| formula | space group | case | theory | C_Q(⁶⁹Ga) [MHz] | integrated spin magnetization in the atom's Voronoi volume [electrons] |
|---|---|---|---|---|---|
| wurtzite GaN | P63mc | Li on Ga's site next to S on N's site, charge +1, spin 1, about Cs symmetry, nucleus: Ga with 4 N at 1.92 to 1.98 Å, 1.98 Å from the atom with the most spin, mean of 2 alike | DD-PBE0 on HSE06 geometries | 21.4 | 0.000 |